DFT results

We ran PBEsol on LaAgSeSO<sub>8</sub> (P3m1) (remark: doubtful: the cell and its end members may not have kept one structure) and found that its energy relative to the composition-weighted average of LaAgS<sub>2</sub>O<sub>8</sub> and LaAgSe<sub>2</sub>O<sub>8</sub> in their P-3m1 forms is 7.872 meV atom⁻¹.